Ba2HfWO6 (Fm-3m) by DFT-r2SCAN => density ρ 8.73 g/cm^3, energy above the lowest-energy combination of other phases 98 meV per atom, atomisation energy per atom 6.64 eV atom⁻¹, density of states at the Fermi level 0.27 per eV per atom